Simulation summary

Task: estimate the r2SCAN result for LiInO2 (I41/amd).
Answer: a 4.333 Å, length of lattice vector c 9.291 Å, calculated density 5.854 g cm⁻³ and nearest-neighbor distance averaged over all atoms 2.171 Å
When LiInO2 (I41/amd) is measured, a = 4.316, c = 9.347 Å (tetragonal, α-LiFeO2 type, X-ray diffraction).

Task: estimate the LDA result for TiPd6In (P4/mmm).
Answer: mean density of states in a window of roughly ±0.2 eV centred on E$_F$ 0.469 states/eV per atom

Task: estimate the r2SCAN result for Au3Ag4 (Immm) (+1.2% uniaxial strain along [010]).
Answer: lowest zone-centre optic mode frequency (negative when imaginary) 32.67 cm⁻¹

Q: What does PBEsol give for NaAgSe (Cmme) (on the lattice of NaAgS)?
A: The nearest-neighbor distance averaged over all atoms is 2.515 Å and the mean bond length between the Se site and its 2 nearest neighbours is 2.409 Å.

Q: What does PBEsol give for Ir1 Pd1 V1 (P6$_3$/mmc) (on the lattice of VIrCo)?
A: The lowest zone-centre optic mode frequency (negative when imaginary) is 120.0 cm⁻¹.

Q: What does LDA give for S2 Se4 Sn2 Ti1 (C2/m) (remark: doubtful: it includes the strain energy of another functional's geometry)?
A: The E$_{form}$ is -0.62 eV per atom.

Q: What does HISS give for Mg5PdSn (P4/mmm)?
A: The volume per atom is 21.2 Å³/atom.

Task: estimate the rev-vdW-DF2 result for Ru1 Sn3 Sr1 (I4mm).
Answer: mean density of states in a window of roughly ±0.2 eV centred on E$_F$ 0.714 states/eV per atom